r2SCAN+rVV10//rev-vdW-DF2 run on reaction Nb(CH3O)5(g) + Si2Cl6(g) + 1/2 H2(g) → NbSi2(s) + 5 HCHO(g) + 6 HCl(g) (remark: this method missed its lab check, putting depositions too far uphill) finished: ΔE_el for the reaction = 12.98 eV, free energy of reaction, ΔG_r, at 200 °C and a partial pressure of 1 bar for each gas = 6.35 eV, free energy of reaction, ΔG_r, at 300 °C and a partial pressure of 1 bar for each gas = 5.18 eV, free energy of reaction, ΔG_r, at 400 °C and a partial pressure of 1 bar for each gas = 4.02 eV